Calculated properties

[HSE06] wurtzite AlN (#186), V_N–Y_Al, charge -2, spin 1/2, about Cs symmetry, nucleus: N with 4 Al at 1.86 to 1.99 Å, 3.53 Å from the atom with the most spin, mean of 2 alike: smallest-magnitude principal value of the ¹⁴N hyperfine tensor = 30.6 MHz, intermediate-magnitude principal value of the ¹⁴N hyperfine tensor = 30.8 MHz, A(¹⁴N) principal value (largest in magnitude) = 38.2 MHz, core-polarization contribution to the ¹⁴N isotropic hyperfine coupling constant = -1.90 MHz